Simulation summary

a-Si$_3$N$_4$ surface bearing 4.3 NH$_2$ groups and 4.3 NH groups per nm², MoO2Cl2 adsorbed on a full inhibitor layer of acetic acid (bound by AcOH + NH2* → C2H3O2* + NH3; 4.3 per nm²), less one molecule per cell,, simulation cell cross-section 1.16 nm² by r²SCAN+rVV10 (remark: one patch of a glass that a learned potential made; the slab has a lower form) => shortest distance from the molecule's O to the surface's H 2.13 Å, shortest distance from the molecule's Mo to an inhibitor's O 2.31 Å, shortest distance from the molecule's Mo to the surface's N 2.26 Å, height of the precursor's Mo above the undisturbed layer's top heavy atom -0.8 Å, net Bader charge of the adsorbed molecule -0.24 e
methylated a-SiO$_2$ representing SiOCH, with surface densities of 2.8 nm⁻² for Si-CH$_3$ and 1.4 nm⁻² for OH, pivalic acid adsorbed, simulation cell cross-section 1.45 nm² by r²SCAN+rVV10 (remark: one patch of a glass that a learned potential made; the slab may have a lower form) => shortest distance from the molecule's O to the surface's H 1.71 Å, shortest distance from the molecule's H to the surface's O 2.11 Å, net Bader charge of the adsorbed molecule 0.02 e